r2SCAN meta-GGA predicts that grain boundary diffusion of Mo along the Σ5 (310)[001] symmetric tilt grain boundary in fcc Rh (remark: this method missed its lab check) has an excess energy of Mo on a substitutional site over the most favorable Mo configuration there of 0.00 eV and an energy of interstitial or interstitialcy Mo above the most favourable Mo configuration there of 1.18 eV.
LAK on r2SCAN geometries gives an O atom (bonded to 2 In and 2 Zn at 1.92 to 2.17 Å) in amorphous ternary oxide containing indium and zinc in a mole ratio of 1 to 1 (pristine, quenched model 6) (remark: such values missed their lab check; a learned potential made the glass) a ¹⁷O quadrupole coupling constant (C_Q) of 1.89 MHz.
HSE06-D3(BJ)//r2SCAN+rVV10 gives the etch step (*O)3Si(OCH3) + H2O(g) → (*O)3Si(OH) + CH3OH(g) (H2O replacing OCH3) on α-cristobalite SiO₂(101) with a surface OCH₃ density of 4.9 nm⁻² (simulation cell of 1.63 nm²) (remark: not checked against measurements) an adsorption energy ΔE_ads of the unreacted species (more negative = more strongly bound) of -0.42 eV, an energy of the separated products relative to the separated reactants of 0.17 eV, a reaction energy ΔE at the most favourable site found (isolated reactants to isolated products) of 0.08 eV, an energy of reaction from infinitely separated reactants to surface-bound products prior to desorption of -0.22 eV and an energy required to desorb the volatile reaction product of 0.38 eV.
RPBE//rev-vdW-DF2 gives the surface reaction Mo(NH₃)Br₃(ads) → Mo(HBr)(NH₂)Br₂(ads) on Mo/N-terminated β-Mo₂N(001) (remark: the barrier may be too low, as DFT didn't follow the whole path; the barrier may be far too high, as the path may not begin at the reactant's lowest pose) an E_a from the adsorbed reactant of 2.08 eV.
PBE0-D3(BJ)//ωB97X-D3(BJ) predicts that the gas-phase oxidative addition Ru(CH3)Cp(CO) + H2O → RuH(CH3)Cp(OH)(CO) (remark: the same calculation in ωB97M-V missed its lab check on activation energies) has a ΔH‡ (298 K, singlet path, vs. separated reactants) of 35.7 kJ/mol.
harmonic transition-state theory on RPBE//rev-vdW-DF2 predicts that the reaction CH3CH2CH2* → CH3CHCH2* + H* on Al/Ru-terminated RuAl(110) has a log10(k_1/s⁻¹), forward step, T = 200 °C of 12.7, a log10(k_1/s⁻¹), forward step, T = 300 °C of 12.8, a log10(k_1/s⁻¹), forward step, T = 400 °C of 12.8 and a log10 of the reverse reaction rate per site in s⁻¹ at unit coverages and 300 °C of 8.2.
rev-vdW-DF2 on r2SCAN+rVV10 geometries predicts that the reaction Ti-O + HBr → Ti-Br + H-O of one molecule with one Ti-O bond in amorphous TiO₂ network (minimum over the sampled bonds of this type) (remark: the same calculation in r2SCAN+rVV10 missed its lab check on reaction energies; a learned potential made the glass; the search is unsure in glasses with a metal; the attacked bond doesn't fully break) has a ΔE_rxn (vs. free molecule + empty glass, negative = favourable) of -0.30 eV.
HISS gives hydrogen in an interstitial position adjacent to arsenic incorporated on the silicon sublattice in 4H-carborundum (hexagonal Si site, spin moment 0 μB in charge state +2 and 1 μB in charge state +1, metastable in charge state +1) (remark: one charge is never the lowest (negative U); the pair isn't bound at some charges; such values missed their lab check) a reorganization energy in charge state +2, from the optimized geometry of charge state +1 of 2.99 eV.